DFT (r2SCAN) run on LuNiO3 (space group Pnma) finished: noncollinear (NCL) energy gain ΔE vs. the lowest collinear (CL) state = 0.0 meV per magnetic atom, energy gain of noncollinear order at fixed geometry = 0.0 meV per magnetic atom, E(lowest coplanar or collinear) − E(noncoplanar) = 0.0 meV per magnetic atom, energy gain of the lowest magnetic state found (collinear or noncollinear) over the trial's own order = 0.0 meV per magnetic atom, net magnetisation per magnetic atom with non-collinear spins allowed = 1.00 μ_B, net magnetization μ₀M with unconstrained spin directions = 0.23 T